DFT results

| compound | symmetry | system | method | remark | result |
|---|---|---|---|---|---|
| amorphous oxide with a metal composition of In:Ga:Zn = 2:1:3 | - | O atom (neighbours Zn at 1.94 Å (which has 4 O), Zn at 1.99 Å (4 O), In at 2.10 Å (6 O), In at 2.25 Å (5 O); 2.75 Å from the defect) at an O vacancy holding one H (charge -1; as H on metal; the missing O was bonded to 2 In and 1 Zn; nearest metals Zn at 1.8 Å, In at 2.1 Å, In at 2.3 Å, In at 3.3 Å and In at 3.4 Å) | HSE06 ΔSCF on r2SCAN geometries | not checked against measurements; a learned potential made the glass; metals trap two of the electrons, and in HSE06 such forms are almost never as stable as charge +1; includes a lasting rearrangement of the glass; without the cell's charged background, about 0.2 eV higher per unit of positive charge | O 1s XPS binding energy shift vs. the mean over O atoms in the defect-free film 0.11 eV |
| vapor-phase ligand metathesis of TiCl$_4$ with Al(C$_2$H$_5$)$_3$ giving Ti(C$_2$H$_5$)Cl$_3$ and Al(C$_2$H$_5$)$_2$Cl | - | - | PW6B95-D3(BJ)//ωB97X-D3(BJ) | not checked against measurements | 298 K enthalpy of the transition structure for elementary step 1 of 2 on the singlet PES relative to infinitely separated reactants -25.3 kJ mol⁻¹ |
| the aqueous cleavage of the Si-H bond of Si(OH)-H on an edge of a ten-atom cage cut from silicon and capped with H, as on a (100) face (a cluster model of silicon) by OH⁻ | - | 3 further explicit waters, etchant at 1 mol/L, associative path | PBE0-D3(BJ)/SMD//B3LYP-D4 | this method missed its lab check; the change with temperature is unreliable | log10(k$_{Eyring}$/s⁻¹) per bond at 80 °C with 1 mol/L etchant 2.0 |
| the Σ11 (113)[1-10] symmetric tilt grain boundary in fluorite CoSi2 | - | - | PBEsol + Landauer transport | the same calculation in r2SCAN missed its lab check on pure metals' clean boundaries | specific resistance 1.85 fΩ m²; average reflection probability R 60.0 %; areal Landauer conductance 0.3240 ×10¹⁵ S/m² |
| tetragonal titanium aluminide (TiAl) | No. 123 | N interstitial migration, parallel to the (001) plane, where diffusion is fastest, p(N$_2$) = 1 bar, dilute limit, compound formation neglected | r2SCAN+rVV10 + harmonic transition-state theory on rescaled r2SCAN geometries and vibrations | not checked against measurements; run without spin, though r2SCAN would give the crystal moments; reaching this path from the most stable site may cost more; beyond the dilute limit, so only a formal value | log₁₀ of the permeability Φ (atoms m⁻¹ s⁻¹) at 100 °C 21.2; log₁₀ of the permeability Φ (atoms m⁻¹ s⁻¹) at 400 °C 19.7; log₁₀ of the permeability Φ (atoms m⁻¹ s⁻¹) at 800 °C 19.0 |
| amorphous InGaZnO4 | - | O atom (bonded to 2 In and 1 Ga; 3.36 Å from the defect) at interstitial H (charge -1; as a hydroxyl; nearest metals Zn at 2.4 Å, In at 2.6 Å, In at 2.6 Å, Zn at 2.8 Å and In at 3.2 Å) | r2SCAN | not checked against measurements; a learned potential made the glass; it may ionize in a larger cell; metals trap two of the electrons, and in HSE06 such forms are almost never as stable as charge +1; includes a lasting rearrangement of the glass; without the cell's charged background, about 0.2 eV higher per unit of positive charge; with the core hole its sign may differ | initial-state oxygen 1s core-electron binding energy minus its mean value in the film without defects -0.36 eV; initial-state O 1s core-level binding energy shift relative to the same atom in the defect-free structure -0.37 eV |
| diamond cubic Si | Fd-3m | interstitial Co, net spin 2 μB at charge +1 and 1 μB at charge 0 | r2SCAN | the spin is unsure; such values missed their lab check | reorganization energy in charge state +1, from the optimized geometry of charge state 0 0.04 eV; Huang–Rhys factor in charge state +1, starting from the geometry of charge state 0 1.3; effective harmonic phonon energy of the q = +1 potential energy curve in the +1/0 configuration coordinate diagram 30 meV; reorganization energy in charge state 0, from the optimized geometry of charge state +1 0.04 eV; Huang–Rhys factor in charge state 0, starting from the geometry of charge state +1 1.2; effective harmonic phonon energy of the q = 0 potential energy curve in the +1/0 configuration coordinate diagram 30 meV |
| hexagonal YAl$_3$ | No. 194 | Al$_\text{Y}$ defect | r2SCAN + dilute-defect thermodynamics with r2SCAN vibrations | not checked against measurements | log₁₀ of the thermal-equilibrium defect concentration per lattice site at 400 °C at exact stoichiometry -11.8; log10 c$_{eq}$ (per lattice site) at 400 °C, Al-rich by 0.2 at.% -2.7; log10 c$_{eq}$ (per lattice site) at 400 °C, Y-rich by 0.2 at.% -28.7 |
| atomic fluorine occupying a subsurface interstice of aluminum/iridium-terminated IrAl(110) | - | 2.0 F atoms/nm², lowest-energy site within 2.15 Å below the surface | rev-vdW-DF2 | a whole plane shifted sideways, so it may depend on the slab's size | height h of F above the top atoms of the bare surface -1.19 Å; distance from the fluorine atom to its nearest aluminum neighbor 1.87 Å; distance from the fluorine atom to its nearest iridium neighbor 2.26 Å; Bader charge on F -0.93 e |
| reaction Nb(CH3O)5(g) + 2 SiH4(g) → NbSi2(s) + 5 CO(g) + 23/2 H2(g) | - | - | optB88-vdW//rev-vdW-DF2 | this method missed its lab check, putting depositions too far uphill | reaction energy (electronic) 9.52 eV; Gibbs reaction energy at 200 °C, all gases at 1 bar each -0.52 eV; Gibbs reaction energy at 300 °C, all gases at 1 bar each -2.21 eV; Gibbs reaction energy at 400 °C, all gases at 1 bar each -3.91 eV |
| cubic iron (Fe) | No. 229 | (110) cleavage through a layer of substitutional Sb on Fe sites, Sb coverage 4.55 atoms nm⁻² or 1 per 4 primitive 1×1 cells of the plane, no net cell charge, cut through a 1.97 Å interlayer gap, Sb embedded in the bulk before separation | PBEsol | - | Bader charge on Sb 0.10 e; nearest Sb–Fe separation 2.415 Å; local magnetic moment on Sb 0.09 μB; sheet-normal dilatation 0.22 Å |
| the reaction HCl* + O* → OH* + Cl* on Al-terminated Al3Ti(110) | - | - | harmonic transition-state theory on RPBE//rev-vdW-DF2 | a lower minimum lies just before the saddle; no saddle was found on the path | lg(k$_f$/s⁻¹) at 200 °C, site-normalised, unit coverages 12.3; lg(k$_f$/s⁻¹) at 300 °C, site-normalised, unit coverages 12.3; lg(k$_f$/s⁻¹) at 400 °C, site-normalised, unit coverages 12.3 |
| W(110) (clean surface) | - | reaction MoCl5 → MoCl4* + Cl* at a full inhibitor layer of benzaldehyde (bound by benzaldehyde → C7H5O* + ½ H2; 2.0 per nm²), less one molecule per cell,, at a gas pressure of 10 Pa, in a 1.48 nm² simulation cell | transition-state theory on rev-vdW-DF2//r2SCAN+rVV10 | not checked against measurements; its electronic state is in doubt; with estimated vibrations | Arrhenius activation energy E$_a$ with the adsorbed state as initial state, T = 400 °C 0.41 eV; log k (base 10, k in s⁻¹) for the surface reaction from the adsorbed state at 400 °C 10.1; log k$_b$ (base 10, backward reaction, s⁻¹) at 400 °C 9.9; log10(r$_{fwd}$ / s⁻¹) per site at 400 °C, reverse reaction neglected 4.1 |
| antipolar o-HfO$_2$ (Pbca) with 3.12% Mg cation substitution compensated by 1.56% vacancies on the O sublattice | - | ε$_{xx}$ = ε$_{yy}$ = +3% referred to the polar phase's (111) plane, this phase's own lowest-energy orientation, one SQS realization, Hf$_{31}$MgO$_{63}$ | r2SCAN | not checked against measurements | energy relative to the polar orthorhombic Pca2_1 film 8.4 meV per formula unit |
| gas-phase reaction InH2(NMe2) → InH + HNMe2 | - | - | ωB97M-V//PBE0-D3(BJ) | not checked against measurements | one-step enthalpy of the transition state relative to the reactants at 298 K 208.3 kJ mol⁻¹; Gibbs free energy of activation at 298 K and 1 bar (one step) 205 kJ mol⁻¹; Gibbs free energy of activation at 500 K and 1 bar (one step) 203 kJ mol⁻¹; Gibbs free energy of activation at 700 K and 1 bar (one step) 202 kJ mol⁻¹ |
| amorphous SiO$_2$ with a surface OH density of 4.1 nm⁻² | - | Mo atom (in C8H25MoN4; bonded to 4 N, and to 2 O of the surface) of reacted Mo(NMe2)4 (turned into C8H25MoN4 (with H from the slab, on O)), at a coverage of 0.69/nm² | r2SCAN+rVV10 | one small patch, and a learned potential made the glass; the surface is metastable, as it has a lower form; other products may be lower | distance from Mo to its nearest bonded N neighbour 1.93 Å; longest Mo–N bond 2.37 Å; min. Mo-O bond length (to surface) 2.37 Å; d$_{max}$(Mo–O) to the surface 2.38 Å; height along the surface normal, measured from the adsorbate-free slab's topmost heavy atom 1.2 Å |
| gamma-NiZrH$_3$ | - | r²SCAN meta-GGA geometry, axes labelled b, c, a from longest to shortest | r2SCAN + Boltzmann transport with a constant mean free path | not checked against measurements | transverse Lorentz-force magnetoresistance Δρ/ρ (mean over three axes, B × MFP = 100 T nm) 0.58 %; transverse Lorentz-force magnetoresistance Δρ/ρ (mean over three axes, B × MFP = 1000 T nm) 21 %; orbital LMR at B × MFP = 100 T nm (mean of three axes) 0.15 %; orbital LMR at B × MFP = 1000 T nm (mean of three axes) 5.7 % |
| gas-phase reaction Rh(allyl)3 + H2 → Rh(allyl)2H + propene | - | - | ωB97M-V//PBE0-D3(BJ) | not checked against measurements; oxidative addition wasn't searched | enthalpy of activation at 298 K (one step, relative to separated reactants) 100.6 kJ mol⁻¹; Gibbs free energy of activation at 298 K and 1 bar (one step, relative to separated reactants) 133 kJ mol⁻¹; Gibbs free energy of activation at 500 K and 1 bar (one step, relative to separated reactants) 157 kJ mol⁻¹; Gibbs free energy of activation at 700 K and 1 bar (one step, relative to separated reactants) 182 kJ mol⁻¹ |
| gaseous FeH | - | name: iron monohydride | ωB97M-V without VV10//ωB97X-D3(BJ) | not checked against measurements | static electronic polarizability (α$_{xx}$ + α$_{yy}$ + α$_{zz}$)/3 8.41 Å3 |
| aluminum substituting for gallium near the interface of amorphous HfO$_2$ on amorphous InGa$_3$Zn$_2$O$_8$ | - | 1.1 Å deep in a-InGa$_3$Zn$_2$O$_8$, measured from interface 1 | HISS | one site in one model; shallow levels aren't counted | charge state stable throughout the band gap of amorphous InGa$_3$Zn$_2$O$_8$ 0.00 e |
| SiH$_3$(NiPr$_2$) adsorbed on a bare InP(110) slab | - | molecular adsorbate, areal density 0.68 nm⁻² | r2SCAN+rVV10 | this method missed its lab check | adsorption energy, defined as E(adsorbate/surface) − E(surface) − E(free adsorbate) -0.86 eV |
| tetragonal rutile tin dioxide | - | C$_\text{O}$ defect, charge -1, spin 1/2, about C2v symmetry, nucleus: O with 3 Sn at 2.07 Å, 3.42 Å from the atom with the most spin, mean of 2 alike | r2SCAN on HSE06 geometries | in a test radical the isotropic part was over 25% off the all-electron value | isotropic ¹⁷O HFCC -2.09 MHz; ¹⁷O dipolar hyperfine coupling T (A∥ = a$_{iso}$ + 2T) -1.42 MHz |
| (-111) facet of monoclinic HfO$_2$ hydroxylated to 2.3 terminal and 2.3 bridging OH sites per nm² | - | band of the antisymmetric C-H stretch of CH2 bonded to C and S (mixed with the antisymmetric C-H stretch of CH3 bonded to C; one mode per cell) at the reacting site after the step OH* + EtSH → SEt* + H2O, cell area 1.3 nm² | PBEsol | not checked against measurements; the product may have lower forms | IR intensity per cell with the field normal to the surface 2.0 km/mol |
| reaction 3/2 [RhCl(PF3)2]2(g) + 11/4 Si2H6(g) → Rh3Si4(s) + 6 PF3(g) + 3/2 SiCl2(g) + 33/4 H2(g) | - | - | CCSD(T) with measured sublimation enthalpies and rev-vdW-DF2's formation energy of the solid | - | ΔH$_{rxn}$(298 K) -3.71 eV |
| C adatom on Rh(111) already carrying 3.0 I atoms/nm² | - | surface cell area 1.01 nm² | rev-vdW-DF2 | - | net Bader charge of the adsorbate -0.41 e; work function change upon adsorption, ΔΦ 0.06 eV; harmonic ν$_{max}$ of the adsorbate 559 cm^-1 |
| HfO$_2$ film on the Ga-terminated GaAs(001) substrate | - | O atom (bonded to 3 Hf at 1.99 to 2.25 Å; 1.5 Å into the amorphous HfO2 from the interface) in a stack | PBEsol ΔSCF on HSE06 geometries | atoms' shifts narrowly missed their lab check; one small model of the interface | O 1s core-electron binding energy shift (ΔCEBE), with the a-HfO$_2$ interior average set to zero -0.74 eV; O 1s BE shift due to initial-state effects, relative to the average BE inside the a-HfO$_2$ layer -0.58 eV; final-state (relaxation) component of the O 1s chemical shift referenced to the mean peak position inside the amorphous HfO$_2$ -0.16 eV |
| a-Ga$_2$O$_3$ with interstitial O | - | site where the 0 charge state forms a peroxide anion, each O coordinated to two Ga, at 1.95 and 2.10 Å for one O and 1.93 and 2.01 Å for the other | HSE06 (relaxed in HSE06) | a learned potential made the glass; not checked against measurements, and a related check on crystals missed; one site in one model | (0/-1) charge transition level below the CBM 1.62 eV; (-1/-2) charge transition level below the CBM 1.61 eV; (0/-2) charge transition level above the VBM 2.02 eV; (0/-1) charge transition level above the VBM 2.02 eV; (-1/-2) charge transition level above the VBM 2.03 eV |
| surface reaction MoF$_5$(a) → MoF$_4$(a) + F(a) on the Si termination of hexagonal MoSi$_2$(10-11) | - | - | harmonic transition-state theory on rev-vdW-DF2 | this method missed its lab check on barriers; the surface itself rearranges; it probably has a faster way to split; further bonds break past the saddle | log10 of the forward rate coefficient in s⁻¹ at 200 °C 11.4; log10 of the forward rate coefficient in s⁻¹ at 300 °C 11.7; log10 of the forward rate coefficient in s⁻¹ at 400 °C 11.8; log10 of the reverse rate constant in s⁻¹ at 300 °C, per site at unit coverages 6.3; log10 of the probability of reaction per surface impingement from the gas at 300 °C 0.0 |
| amorphous Si3N4 with 4.3 NH2 and 4.3 NH per nm² | - | tetrakis(dimethylamido)hafnium adsorbed on a full inhibitor layer of CF3COOH (bound by CF3COOH + NH2* → C2O2F3* + NH3; 3.4 per nm²), 1.16 nm² cell | transition-state theory on optB88-vdW//r2SCAN+rVV10 | not checked against measurements; one patch of a glass that a learned potential made; the slab has a lower form; with estimated vibrations | Arrhenius activation energy of molecular desorption at 250 °C 1.00 eV; log10 of the molecular desorption rate constant in s⁻¹ at 150 °C 7.2; log10 of the molecular desorption rate constant in s⁻¹ at 250 °C 9.5; log10 of the molecular desorption rate constant in s⁻¹ at 350 °C 11.0 |
| Hf$_{0.5}$Zr$_{0.5}$O$_2$ (polar orthorhombic, Pca2_1) co-doped with Al on 3.12% and Y on 3.12% of cation sites, with charge-compensating vacancies on 1.56% of the O sublattice | - | zero stress, one Hf$_{15}$Zr$_{15}$AlYO$_{63}$ SQS supercell, coherent switching, oxygen moving across the cation planes, Pbcm pathway | r2SCAN | the same calculation in r2SCAN+rVV10 missed its lab check; real films switch at far lower fields | forward-switching intrinsic E$_c$, from the steepest gradient of the energy–polarization path 14.8 MV/cm; intrinsic coercive field for backward switching, from the steepest slope of the energy path 14.4 MV/cm |
| thermal atomic layer deposition of NiSi from NiCl$_2$, followed by SiH$_4$ and then H$_2$, on the mixed Ni/Si-terminated NiSi(111) surface | - | doses: 10 Pa for 2 s then 100 Pa for 10 s then 100 Pa for 10 s, with 5 s purges | a mean-field microkinetic model on rev-vdW-DF2 (worse than guessing on published processes) | this model missed its lab check; growth from the precursor alone may be false; some by-products' volatility is assumed; by-products leave only because the model's crowding weakens their binding; self-limited growth, off the film's composition, with solid NiCl2 favoured; not yet steady; growth may be false, as a reactant would probably just condense | net areal density of Ni atoms added per cycle at 100 °C 0.39 atoms/nm²; net areal density of Si atoms added per cycle at 100 °C 0.021 atoms/nm² |
| CF2O adsorbed on Co(0001) | - | - | RPBE//rev-vdW-DF2 | the same calculation in rev-vdW-DF2 missed its lab check | energy of adsorption (negative = exothermic) 0.41 eV; ΔE$_f$ [H$_2$O(g)/CH$_4$(g)/HF(g)/H$_2$(g) reference] 3.40 eV |